According to r2SCAN+rVV10, tin incorporated on the selenium sublattice in Mg1 Se2 Zn1 [P-4m2] (alloy with ordered site occupancies) (remark: the spin is unsure; this charge state isn't settled) has a Sn local moment for q = +3 (PAW sphere) of 0.28 μB, a Sn local moment for q = +1 (PAW sphere) of 0.27 μB and a Sn local moment for q = -1 (PAW sphere) of 0.32 μB.